Computed values

[r²SCAN on r²SCAN+rVV10 geometries] Mo(110) slab with a p(2×1) array of O adatoms in threefold-coordinated hollows (½ monolayer), surface Mo atom (bonded to O and 10 Mo, and to N and C of the adsorbate; 1.1 Å below the adsorbate-free surface's top heavy atom) beside reacted imidazole (split into C3H3N2 (on Mo) and H (on Mo)), areal coverage of 0.89 per square nanometer (remark: other products may be lower): Bader charge on Mo in the ground state = 0.57 e, Bader charge of Mo with the core hole (hole charge included) = 0.13 e